Calculated properties

Calculations on Ca3Cu2Al7 in R-3m with r²SCAN yield a width of hyperbolic range of 0.00 eV and a mean interband ε2 from 800 to 2500 nm of 39.

Calculations on La2Mo2O7 in No. 58 with r²SCAN+U yield an elastic constant (C11) of 287 GPa, an elastic constant (C12) of 83.0 GPa, an elastic constant (C13) of 91.4 GPa, an elastic constant (C22) of 165 GPa, an elastic constant (C23) of 65.5 GPa and an elastic constant (C33) of 370 GPa.